First-principles data

monoclinic BiSbTe3 [P2/m], I-for-Te substitution (I_Te), an ordered alloy, on the 2n site with 1 Sb + 2 Bi neighbours at a mean 3.04 Å
functional: DD-RSH-CAM
d_NN(I–Bi) at q = +1: 3.24 Å
iodine displacement from the lattice site in the +1 charge state: 0.04 Å